Within LDA, the (100) face of HgS (mercury sulfide) (space group Pmn2_1) (9.6 Å thick layer) is found to have a valence band maximum below the vacuum level of 5.65 eV. In the lab, HgS (phase not stated) shows an ionisation energy of 5.9 eV (photoelectric threshold). The (010) surface of Rb2In2As2O (space group C2/m) (10.7 Å film) was studied in PBEsol, where its valence band maximum below the vacuum level equals 4.01 eV. A two-dimensional crystal of CoSeBr (space group C2/m) (thickness of 2 layers) was studied in rVV10, where its valence band maximum below the vacuum level equals 5.46 eV. A (110) film of GaN (about 8 Å thick, with Sc for the outermost Ga) was studied in r2SCAN, where its valence band maximum below the vacuum level equals 3.02 eV.